First-principles data

Q: What does HSE06+D3 give for Bi2NiHfO6 (space group Pc)?
A: The calculated E_gap is 3.96 eV.

Task: estimate the hybrid DFT (HSE06) result for Bi4O12Tc3 (space group Aea2).
Answer: calculated E_gap 2.41 eV

Task: estimate the r2SCAN+U result for FeHfNiO5 (space group P21/c).
Answer: calculated E_gap 0.77 eV

Task: estimate the r2SCAN+rVV10 result for InNi2Sb3 (space group P21).
Answer: calculated E_gap 0.00 eV